First-principles data

LAK on r2SCAN geometries predicts that an O atom (bonded to 1 Ga and 3 Zn; to 1 Ga and 2 Zn without the defect; 3.26 Å from the defect) at an O vacancy holding one H (charge +1; as H on metal; the missing O was bonded to 1 In, 1 Ga and 2 Zn; nearest metals Ga at 1.9 Å, Zn at 2.3 Å, Zn at 2.4 Å, In at 2.5 Å and Zn at 3.2 Å) in amorphous InGaZnO₄ (remark: such values missed their lab check; a learned potential made the glass) has a quadrupole coupling C_Q of ¹⁷O of 2.18 MHz.

transition-state theory on rev-vdW-DF2//r2SCAN+rVV10 gives the reaction [C4H7O2]* + MoCl5 → Cl* + [C4H7O2]MoCl4 at a full inhibitor layer of butanoic acid (bound by nPrCOOH + NH2* → C4H7O2* + NH3; 4.3 per nm²), less one molecule per cell, on amorphous Si3N4 with 4.3 NH2 and 4.3 NH per nm² (1.16 nm² cell, gas at 10 Pa) (remark: not checked against measurements; an unconfirmed saddle; its edge-sharing tetrahedra may be unusually reactive; one patch of a glass that a learned potential made; the slab has a lower form; with estimated vibrations) a log10 of the rate constant of the reaction from the adsorbed state in s⁻¹ (400 °C) of -2.9.

ωB97M-V/C-PCM//B3LYP-D4 with no outer waters and a literature proton hydration energy gives the aqueous half-reaction [MoF2(OH)2(H2O)2] + e⁻ ⇌ [MoF2(OH)2(H2O)2]⁻ (remark: the same calculation in ωB97M-V/SMD missed its lab check) a standard reduction potential vs SHE of -0.76 V.

r2SCAN+rVV10 with HSE06 band edges gives a nitrogen-for-arsenic substitution in ordered In₀.₇₅Al₀.₂₅As (P4̄3m) (alloy with ordered site occupancies) an only stable charge of 0.00 e.

HSE gives a single H substituting for one O in amorphous In–Ga oxide of composition In:Ga = 1:2 (3 sites averaged, 3 Ga around the site) (remark: a learned potential made the glass; not checked against measurements) a lowest single-hop barrier (charge +1, from H on metal to a hydroxyl) of 1.29 eV.

GGA-PBEsol predicts that HfSb (Cmcm) (r2SCAN-relaxed structure, a < b < c) has a ballistic conductance per area (across the (001) plane) of 0.279 ×10¹⁵ S/m², a ballistic conductance per area (across the (100) plane) of 0.279 ×10¹⁵ S/m², a ballistic conductance per area (across the (010) plane) of 0.255 ×10¹⁵ S/m², a ballistic conductance per area (across the (110) plane) of 0.273 ×10¹⁵ S/m², a ballistic conductance per area (across the (101) plane) of 0.277 ×10¹⁵ S/m² and a ballistic conductance per area (across the (011) plane) of 0.271 ×10¹⁵ S/m².

r²SCAN predicts that an O atom (bonded to 1 In and 3 Zn; 3.26 Å from the defect) at interstitial H (charge +1; as a hydroxyl; nearest metals Zn at 2.4 Å, In at 2.5 Å, Zn at 2.6 Å, In at 2.7 Å and Zn at 2.7 Å) in amorphous In-Zn oxide (In:Zn = 1:1) (remark: not checked against measurements; a learned potential made the glass; includes a lasting rearrangement of the glass; without the cell's charged background, about 0.2 eV higher per unit of positive charge; with the core hole its sign may differ) has an initial-state O 1s binding-energy shift (relative to its element's mean in the defect-free film) of 0.43 eV and an initial-state O 1s binding-energy shift (relative to the same atom without the defect) of 0.26 eV.

r²SCAN gives F-43m InP with [Te_P] = 1.2×10²¹ cm⁻³ (6.25% of P sites) (without spin-orbit coupling, r2SCAN+rVV10 cell size and shape kept as before doping, periodically spaced neutral dopants) (remark: the same calculation in HSE06 missed its lab check) a calculated change in the band gap on doping (between the host-like band edges) of 0.027 eV.